Calculated properties

When Ca3BBiO3 in P6_3/mmc, no. 194 is calculated with DFT (LDA), the theoretical band gap is 2.04 eV.
When hcp Co in P63/mmc (+2% uniaxial strain along [1-100]) is calculated with DFT-HSE06 (remark: doubtful: it relaxed to a cell whose proportions differ from the given one's by over 8%), the theoretical band gap is 0.00 eV. Experiment gives unstrained Co (P63/mmc) a band gap of 0 eV (a metal, no gap).
When WVN in P3m1, no. 156 is calculated with WC, the theoretical band gap is 0.00 eV.
We ran DFT-HSE06 on PtIn2 in Fm-3m (+4.5% shear strain between [110] and [001]) and found that its theoretical band gap is 0.00 eV.